DFT results

## Sr4Zn2In (space group R-3m)
r2SCAN results
shear modulus: 13.2 GPa
modulus of elasticity: 32.7 GPa
Poisson's ratio: 0.24
theoretical density: 4.05 g/cm³
bulk modulus of elasticity: 21.0 GPa
universal elastic anisotropy index: 0.23

## Mn3TlCs4Br12 (space group Im-3m)
r2SCAN+U+rVV10 results
largest local spin moment inside an integration sphere: 4.43 μ_B

## ZnRu4Ta3 (space group P4/mmm)
r2SCAN results
distance between the nearest ruthenium and zinc atoms: 2.69 angstrom
distance between the nearest tantalum and ruthenium atoms: 2.69 angstrom

## Sn3NiSr3 (space group C2/m)
r2SCAN results
Sr 4d PDOS at E_F (states/eV/Sr atom): 0.33
Ni 3d PDOS at E_F (states/eV/Ni atom): 0.73
Sn 5s PDOS at E_F (states/eV/Sn atom): 0.026
Sn 5p PDOS at E_F (states/eV/Sn atom): 0.41